Calculated properties

AgCdBeBS4 in I-4, element: Ag; r2SCAN, initial state alone; mean initial-state Ag 3d5/2 core-level binding energy: 366.55 eV; site-to-site spread (max − min) of Ag 3d5/2 binding energies in the initial-state approximation: 0.00 eV